DFT results

CN on Si-terminated t-WSi2(112), A = 1.24 nm²; optB88-vdW//rev-vdW-DF2 (remark: not checked against measurements; the surface itself rearranges; at best metastable in rev-vdW-DF2; may be far too high, as forms that rebuild the surface were set aside); coverage-dependent average formation energy per adsorbate, θ = 14.5 nm⁻², relative to CH4, NH3 and H2 in the gas phase: 2.75 eV
atomic phosphorus adsorbed as a layer on Ir(111), A = 1.03 nm²; r²SCAN+rVV10//rev-vdW-DF2; integral formation energy per adsorbate at 1.0 nm⁻², PH3(g)/H2(g) references: -2.56 eV; integral formation energy per adsorbate at 3.9 nm⁻², PH3(g)/H2(g) references: -2.47 eV; integral formation energy per adsorbate at 5.8 nm⁻², PH3(g)/H2(g) references: -2.30 eV; integral formation energy per adsorbate at 7.8 nm⁻², PH3(g)/H2(g) references: -2.10 eV; integral formation energy per adsorbate at 9.7 nm⁻², PH3(g)/H2(g) references: -1.83 eV; integral formation energy per adsorbate at 11.6 nm⁻², PH3(g)/H2(g) references: -1.50 eV
an adlayer of CH on Si-terminated CoSi2(111), 1.12 nm² cell; rev-vdW-DF2 (remark: not checked against measurements; the surface itself rearranges); integral formation energy per adsorbate at 8.1 nm⁻², CH4(g)/H2(g) references: 1.55 eV; integral formation energy per adsorbate at 9.9 nm⁻², CH4(g)/H2(g) references: 1.57 eV; integral formation energy per adsorbate at 10.8 nm⁻², CH4(g)/H2(g) references: 1.59 eV
N(CH3)2 adsorbed on Al-terminated γ-TiAl(110), A = 1.37 nm²; rev-vdW-DF2 (remark: not checked against measurements); coverage-dependent average formation energy per adsorbate, θ = 5.1 nm⁻², relative to CH4, NH3 and H2 in the gas phase: 1.26 eV; coverage-dependent average formation energy per adsorbate, θ = 5.8 nm⁻², relative to CH4, NH3 and H2 in the gas phase: 1.44 eV
Ni/NiAl(110) adlayer system with atomic Ni on the mixed Al/Ni termination, A = 0.94 nm²; optB88-vdW//rev-vdW-DF2 (remark: not checked against measurements; the program warned about an electronic state); E_f per adsorbate at 22.4 nm⁻² (average, referenced to bulk Ni): 0.28 eV
an adlayer of CH3C on Ni(111), 0.85 nm² cell; RPBE//rev-vdW-DF2 (remark: not checked against measurements; a forced packing, past saturation); integral formation energy per adsorbate at 11.8 nm⁻², CH4(g)/H2(g) references: 3.33 eV; integral formation energy per adsorbate at 13.0 nm⁻², CH4(g)/H2(g) references: 3.95 eV
oxygen adatom layer on the aluminum-terminated Al3Ti(110) surface, A = 1.4 nm²; rev-vdW-DF2 (remark: not checked against measurements; the surface itself rearranges; lies above a mixture of thinner and denser layers in rev-vdW-DF2; may be far too high, as forms that rebuild the surface were set aside); average formation energy per adsorbed species at 12.9 per square nanometre, relative to O2 in the gas phase: -4.37 eV; average formation energy per adsorbed species at 15.0 per square nanometre, relative to O2 in the gas phase: -4.38 eV; average formation energy per adsorbed species at 17.1 per square nanometre, relative to O2 in the gas phase: -4.40 eV
atomic carbon adsorbed as a layer on Co(0001), A = 0.85 nm²; optB88-vdW//rev-vdW-DF2 (remark: not checked against measurements; the surface itself rearranges; may be far too high, as forms that rebuild the surface were set aside); integral formation energy per adsorbate at 11.8 nm⁻², CH4(g)/H2(g) references: 1.70 eV; integral formation energy per adsorbate at 14.1 nm⁻², CH4(g)/H2(g) references: 1.72 eV
an adlayer of CH3C on Al/Sc-terminated Al3Sc(111), 1.16 nm² cell; rev-vdW-DF2 (remark: not checked against measurements; the surface itself rearranges; lies above a mixture of thinner and denser layers in rev-vdW-DF2); integral formation energy per adsorbate at 7.7 nm⁻², CH4(g)/H2(g) references: 2.07 eV
Ru adatoms on Ru(10-11), A = 0.93 nm²; RPBE//rev-vdW-DF2 (remark: not checked against measurements; lies above a mixture of thinner and denser layers in rev-vdW-DF2); E_f per adsorbate at 4.3 nm⁻² (average, referenced to bulk Ru): 0.51 eV; E_f per adsorbate at 7.6 nm⁻² (average, referenced to bulk Ru): 0.44 eV; E_f per adsorbate at 9.7 nm⁻² (average, referenced to bulk Ru): 0.26 eV; E_f per adsorbate at 11.9 nm⁻² (average, referenced to bulk Ru): 0.16 eV
an adlayer of EtCp on Al/Ir-terminated IrAl(110), 1.02 nm² cell; optB88-vdW//rev-vdW-DF2 (remark: not checked against measurements); integral formation energy per adsorbate at 1.0 nm⁻², CH4(g)/H2(g) references: 5.75 eV; integral formation energy per adsorbate at 2.0 nm⁻², CH4(g)/H2(g) references: 5.66 eV; integral formation energy per adsorbate at 2.9 nm⁻², CH4(g)/H2(g) references: 5.99 eV; integral formation energy per adsorbate at 3.9 nm⁻², CH4(g)/H2(g) references: 6.21 eV
an adlayer of atomic C on Mo(111), 1.2 nm² cell; r²SCAN+rVV10//rev-vdW-DF2; integral formation energy per adsorbate at 0.8 nm⁻², CH4(g)/H2(g) references: 1.28 eV
Si/NiSi(111) adlayer system with atomic Si on the mixed Ni/Si termination, A = 1.16 nm²; optB88-vdW//rev-vdW-DF2 (remark: not checked against measurements; at best metastable in rev-vdW-DF2); integral formation energy per adsorbate at 13.8 nm⁻², SiH4(g)/H2(g) references: -0.05 eV; integral formation energy per adsorbate at 15.5 nm⁻², SiH4(g)/H2(g) references: 0.05 eV
H-covered θ-CuAl2(001) surface with Al termination (atomic H adlayer), A = 1.46 nm²; optB88-vdW//rev-vdW-DF2 (remark: not checked against measurements); average formation energy per adsorbed species at 0.7 per square nanometre, relative to H2 in the gas phase: -0.14 eV; average formation energy per adsorbed species at 2.7 per square nanometre, relative to H2 in the gas phase: -0.14 eV; average formation energy per adsorbed species at 5.5 per square nanometre, relative to H2 in the gas phase: -0.13 eV; average formation energy per adsorbed species at 8.2 per square nanometre, relative to H2 in the gas phase: -0.13 eV; average formation energy per adsorbed species at 10.9 per square nanometre, relative to H2 in the gas phase: -0.14 eV; average formation energy per adsorbed species at 19.2 per square nanometre, relative to H2 in the gas phase: -0.10 eV
CN/TaSi2(10-12) adlayer system with Si termination, A = 1.53 nm²; r²SCAN+rVV10//rev-vdW-DF2 (remark: not checked against measurements; the surface itself rearranges); coverage-dependent average formation energy per adsorbate, θ = 5.2 nm⁻², relative to CH4, NH3 and H2 in the gas phase: 2.42 eV
an adlayer of SiH3 on Si/Ti-terminated C54-TiSi2(131) (axes a < b < c), 1.11 nm² cell; RPBE//rev-vdW-DF2 (remark: not checked against measurements); integral formation energy per adsorbate at 6.3 nm⁻², SiH4(g)/H2(g) references: -0.19 eV; integral formation energy per adsorbate at 8.1 nm⁻², SiH4(g)/H2(g) references: 0.19 eV